Calculated properties

a C dangling bond (backed by three C) with added H near the interface of SiO2 on diamond(111) (0.9 Å into the diamond from interface 1) was studied in HISS (remark: one site in one model; a lower structure may be missing; not checked against measurements), where its passivation reaction energy (negative if exothermic) exchanging atoms with H2 molecules (Fermi level at mid-gap of diamond) equals -2.29 eV.
interstitial O near the interface of Al2O3 on Ge(001) (0.1 Å into the amorphous Al2O3 from interface 2, the lower (001) face of Ge against Al2O3, bonded to 1 Al + 2 Ge at charge 0, bonded to 2 Ge at charge -2) was studied in r²SCAN (remark: one site in one model; includes a wider rearrangement of the stack; its rebonding leaves an atom further out short of a bond; the defect moves or rebonds away from this site; not converged with the cell's size; the same calculation in HSE06 missed its lab check), where its effective U for charge state -1 equals -1.22 eV.
substitutional Pd at a lattice site 1.9 Å below the ferromagnetic Co(0001) surface was studied in rev-vdW-DF2 (remark: this method missed its lab check on pure metals), where its Pd_Co defect formation energy (μ_Pd from solid Pd, μ_Co from ferromagnetic bulk Co) equals 0.49 eV and its segregation energy relative to the equivalent site 4.0 Å below the surface (negative if this site is favored) equals 0.12 eV.
A C atom (in C6H5S; bonded to H and 2 C) of reacted PhSH (split into C6H5S (on Ru) and H (on Ru)) on uncovered (0001) face of ruthenium (adsorption density 0.99 nm⁻²) was studied in PBEsol ΔSCF on r2SCAN+rVV10 geometries (remark: not checked against measurements; other products may be lower), where its core-level C 1s binding-energy shift (relative to C bonded to H and 2 C in gaseous PhSH, C-C 1.39 to 1.40 Å, after adding the adsorbate-free surface's work function) equals -0.56 eV.
cubic ZnS (F-43m) with Cl on 1.56% of the S sites (4.0×10²⁰ cm⁻³) (periodic array of neutral dopants, at the undoped r2SCAN lattice, no spin-orbit coupling) was studied in r²SCAN (remark: not checked against measurements), where its ε_F − ε_c for the undoped host with a jellium background at matched electron concentration equals 0.733 eV.
Within ωB97X-D3(BJ), the product complex of the gas-phase ligand exchange MoBr4 + SiH2I2 → MoBr3I + SiH2BrI (triplet) is found to have a d(Si–Br) for the bond formed by the reaction of 2.25 Å and a Si-Br MBO (bond formed on reaction) of 0.99.
Within r²SCAN, the (V_O–Ga_Zr) defect complex in monoclinic ZrO2 (charge -3, on the O site with 3 Zr at 2.05 to 2.16 Å, atom: Zr with 6 O at 2.08 to 2.24 Å and 1 Ga at 2.75 Å, 2.1 Å from the defect) is found to have a ground-state q_Bader(Zr) of 2.29 e and a change in Zr Bader charge relative to the perfect crystal of -0.38 e.
The band of the bend of OH bonded to Si (mixed with the motion of the slab's own bonds; Si-O stretch of OH bonded to Si; the lower in wavenumber of 2 such; 2 modes per cell) at the reacting site before the step O-HfCl3* + O → O-HfOCl2* + Cl (earlier: HfCl4 binds at O-H and loses Cl as HCl) on hydroxylated α-cristobalite SiO2(101) (single silanols, 4.9 OH/nm²) (cell area 1.6 nm²) was studied in PBEsol (remark: not checked against measurements; less sure, as it couples to atoms that were held; rough, from few k-points), where its IR intensity per cell summed over both in-plane directions equals 370 km/mol.
A Zn atom (bonded to 4 O; 3.81 Å from the defect) at an O vacancy (charge +2; the missing O was bonded to 4 In; nearest metals In at 2.4 Å, In at 2.4 Å, In at 2.5 Å, In at 2.6 Å and Zn at 3.7 Å) in amorphous ternary oxide containing indium and zinc in a mole ratio of 5 to 1 was studied in HSE06 on r2SCAN geometries (remark: such values missed their lab check; a learned potential made the glass), where its ⁶⁷Zn C_Q equals 20.5 MHz.
GaAlAs2 (P-4m2) with C on 3.12% of the Al sites (3.4×10²⁰ cm⁻³) (ordered alloy, periodic array of neutral dopants, at the undoped r2SCAN lattice, no spin-orbit coupling) was studied in r²SCAN (remark: not checked against measurements), where its folding-corrected conduction band slope dE/dk relative to the undoped band's, at the energy one electron per dopant would fill up to equals 0.91, its spectral weight of the unfolded conduction band at the level corresponding to one electron per dopant equals 81 %, its C character of the conduction band at the Fermi level corresponding to one electron per dopant equals 3.7 % and its CB weight on replaced host atom (undoped, at E_F for n = N_dopant) equals 0.3 %.
Within r2SCAN+rVV10, a shorted capacitor of polar (Pca21) ZrO2 (111) between Ru(0001) electrodes (6 cation planes thick, hcp Ru strained to fit the film, abrupt single-domain model, polarization counted from cubic fluorite, with 1/2 O removed and 1/2 N added for each outermost cation at its top interface) (remark: not checked against measurements; such voltages were far off in lab checks, mostly with the wrong sign) is found to have a built-in potential difference at zero D field (electron SBH, top minus bottom) of -0.22 V.
An O atom (bonded to 3 In at 2.01 to 2.19 Å) in a-InGaZnO (In:Ga:Zn = 10:1:1) (non-defective cell, melt-quench realization 6) was studied in r2SCAN with semicore states (remark: such values missed their lab check; a learned potential made the glass), where its ¹⁷O NMR quadrupolar coupling parameter C_Q equals -3.57 MHz.
Within r²SCAN, C on Si's site with added F near the interface of nitrided SiO2 on the polar faces of 4H-SiC (3.2 Å into 4H-SiC from interface 1, Si face (0001) of 4H-SiC against nitrided SiO2) (remark: one site in one model; the same calculation in HSE06 missed its lab check) is found to have a 0/-1 trap level above the valence band edge of 4H-SiC of 2.06 eV.
Within r²SCAN, a regular Ga-O bond near the interface of Al2O3 on GaN(0001) (0.1 Å into the amorphous Al2O3 from interface 1, the Ga face, (0001), of GaN against Al2O3, total charge 0, reaction: Ga-O + H2O → Ga-OH + H-O) (remark: one path at one site in one model; an end point may not be fully relaxed; not checked against measurements) is found to have an energy of reaction (final minus initial state) of 0.00 eV.
Within r²SCAN, an O atom (bonded to 3 Ga; 3.16 Å from the defect) at an O vacancy with one H 2.2 Å away (charge -1; as H on metal; the missing O was bonded to 3 Ga; the metals nearest to the vacant site are Ga at 1.6 Å, Ga at 1.6 Å, Ga at 2.5 Å, Ga at 3.2 Å and Ga at 3.3 Å) in a-InGaZnO (In:Ga:Zn = 1:3:2) (remark: not checked against measurements; a learned potential made the glass; metals trap two of the electrons, and in HSE06 such forms are almost never as stable as charge +1; without the cell's charged background, about 0.2 eV higher per unit of positive charge; with the core hole its sign may differ) is found to have an initial-state O 1s binding energy relative to the average for oxygen in the defect-free film of -0.22 eV and an initial-state O 1s core-level binding energy shift relative to the same atom in the defect-free structure of -0.34 eV.
An O atom (bonded to 4 Ga; 3.90 Å from the defect) at an O vacancy (charge +2; the missing O was bonded to 4 Ga; nearest metals Ga at 2.1 Å, Ga at 2.2 Å, Ga at 2.3 Å, Ga at 2.5 Å and Ga at 3.4 Å) in amorphous Ga2O3 was studied in LAK on r2SCAN geometries (remark: such values missed their lab check; a learned potential made the glass), where its ¹⁷O NMR quadrupolar coupling parameter C_Q equals 3.38 MHz.
an O vacancy occupied by a single H atom in amorphous In-Ga-Zn-O (In:Ga:Zn = 4:2:3) was studied in HSE06 (relaxed in HSE06) (remark: a learned potential made the glass; not checked against measurements; in r2SCAN it would probably ionise first at some sites), where its lowest single-hop barrier, standard deviation over sites (q = +1, H moves among the metals) equals 0.52 eV.
Within PBEsol, anatase TiO2 with 1 Sc for Ti and 1 interstitial Li in 16 formula units (lowest arrangement found, stress-free, space group Pmm2, the ideal anatase cell's axes a ≤ b) (remark: not checked against measurements; includes local shifts around the defects) is found to have an average polar displacement of Ti along a of 0.000 Å, a mean Ti polar displacement along the b axis of 0.000 Å, a mean polar displacement Δ_Ti along c of 0.001 Å and a formal-charge ionic polarization of 0.9 μC cm⁻².
Within r²SCAN, interstitial Ag in amorphous Al3O3N (total cell charge +1, mean over cells of the lowest-energy site) (remark: this method missed its lab check; a learned potential made the glass) is found to have a separation of the silver atom from its closest neighbor of 2.21 Å.
Within r2SCAN+rVV10, the band of the Hf-O stretch of OH bonded to two Hf (one mode per cell) at the reacting site before the step O-H* + O-HfCl3* → (O)2HfCl2* + HCl (earlier: HfCl4 binds at O-H and loses Cl as HCl) on amorphous HfO2 with 6.7 OH per nm² (1.2 nm² cell) (remark: such values missed their lab check in r2SCAN+rVV10; one small patch, and a learned potential made the glass; less sure, as it couples to atoms that were held) is found to have an ω_harm of 542 1/cm and a harmonic frequency with H replaced by D of 501 1/cm.
Within r2SCAN-D4//ωB97X-D3(BJ), the oxidative addition reaction Mo(C6H6)(CO)2 + CH3CH2I → Mo(C2H5)(C6H6)I(CO)2 in the gas phase (remark: the same calculation in ωB97M-V missed its lab check on activation energies; backside and radical paths weren't searched) is found to have an enthalpy of activation at 298 K (singlet pathway, from separated reactants) of -0.1 kJ mol⁻¹.
Within HISS, interstitial H in amorphous In-Ga-Zn oxide (In:Ga:Zn = 2:2:1) (Fermi level at the conduction band minimum, against ½H2) (remark: a learned potential made the glass; the activation energy is too high, to judge by measurements) is found to have a σ(E_f,min + E_m,LR) over samples, q = +1 of 0.07 eV.
Those unreacted Si-H bonds that were held in place (8 per cell) around the step SiH2Cl2(g) → SiH2Cl* + Cl* (at two bonded surface atoms (bare Si and bare Si)) on otherwise H-terminated Si(110) (cell area 1.3 nm²) was studied in finite-field PBEsol (remark: not checked against measurements; each bond is taken as a local mode), where its sum of the infrared intensities of their stretching vibrations before the step, for light polarized along the surface normal equals 59 km/mol.
Within PW6B95-D3(BJ)//ωB97X-D3(BJ), the gas-phase ligand exchange TiBr4 + In(CH3)3 → Ti(CH3)Br3 + In(CH3)2Br (remark: not checked against measurements; part of the path wasn't followed, so the barrier may be higher) is found to have an activation enthalpy ΔH‡ at 298 K relative to separated reactants (singlet pathway) of -3.3 kJ mol⁻¹.
An O atom (bonded to 4 Zn; 3.56 Å from the defect) at interstitial H (charge +1; as a hydroxyl; nearest metals Zn at 2.3 Å, Zn at 2.4 Å, Zn at 2.5 Å, Zn at 2.8 Å and In at 3.3 Å) in amorphous In-Zn oxide (In:Zn = 1:3) was studied in LAK on r2SCAN geometries (remark: such values missed their lab check; a learned potential made the glass; includes a lasting rearrangement of the glass), where its ¹⁷O NMR quadrupolar coupling parameter C_Q equals 1.58 MHz.
a regular Si atom (as a self-trapping site) near the interface of SiO2 on Si(001) (model 3) (4.1 Å into the amorphous SiO2 from interface 2, at a site bonded to 4 O, Fermi level at the VBM of Si) was studied in r²SCAN (remark: one site in one model; not checked against measurements), where its charge-state 0 formation energy measured from the as-built neutral site equals 0.00 eV.
the gas-phase protolysis WF4I2 + HI → WF3I3 + HF was studied in r2SCAN-D4//ωB97X-D3(BJ) (remark: the same calculation in ωB97M-V missed its lab check on transition metals' reaction enthalpies), where its reaction enthalpy ΔH_r (298 K) equals 56.7 kJ mol⁻¹.
the reaction Hf(NH2)(Cp)* → HfCp(NH)* + H* on Hf/N-terminated HfN(100) was studied in rev-vdW-DF2 (remark: the barrier may be too low, as DFT didn't follow the whole path), where its stretched N-H bond length in the TS geometry (bond breaking) equals 1.40 Å, its absolute value of the transition-state imaginary frequency, frozen slab equals 1322 1/cm, its Bader charge on the adsorbate in the transition state (net) equals -0.30 e and its ZPE correction to the forward barrier equals -0.15 eV.
Within rev-vdW-DF2, Si2Cl6 adsorbed on I-precovered (5.2 nm⁻²) Si-terminated TaSi2(10-12) (surface cell area 1.53 nm²) is found to have a length of the longest Cl-Si bond within the adsorbed species of 2.06 Å and an intramolecular Si–Si bond length of the adsorbed species of 2.35 Å.
Within PW6B95-D3(BJ) on a saddle from the learned potential OrbMol-v2, the gas-phase ligand exchange PtF6 + AlI3 → PtF5I + AlFI2 (remark: not checked against measurements; DFT didn't confirm this saddle; strong spin-orbit coupling is left out) is found to have a triplet-path TS energy relative to the isolated reactants (electronic, no ZPE) of -233.6 kJ mol⁻¹.
Within HSE06, N on P's site next to Si on Ga's site in zinc-blende GaP (F-43m) (charge 0, spin 1/2, about Cs symmetry, nucleus: Ga with 4 P at 2.35 to 2.42 Å, 4.08 Å from the atom with the most spin) (remark: probably depends on the cell's size; rough, as it's sensitive to the k-mesh; the isotropic part lacks core polarization) is found to have an A_iso(⁶⁹Ga) of 82.3 MHz and a ⁶⁹Ga anisotropic hyperfine parameter b (A∥ = a + 2b) of 2.78 MHz.
an O vacancy occupied by a single H atom in amorphous In-Si-Zn-O (In:Si:Zn = 3:1:2) (mean across sites) was studied in HISS + transition-state theory with r2SCAN prefactors (remark: a learned potential made the glass; not checked against measurements), where its log10 of the hop rate (s⁻¹) for the lowest-barrier H jump between metal atoms, charge state +1, 100 °C equals -7.3, its log10 of the hop rate (s⁻¹) for the lowest-barrier H jump between metal atoms, charge state +1, 250 °C equals -1.5 and its log10 of the hop rate (s⁻¹) for the lowest-barrier H jump between metal atoms, charge state +1, 400 °C equals 1.7.